DFT results

[r²SCAN+rVV10] W(NtBu)2(NMe2)2 adsorbed on β-Si3N4(0001) with 6.0 F and 6.0 NH per nm², coverage 0.67 per nm², intact: shortest nonbonded distance from adsorbate H to surface F = 2.42 Å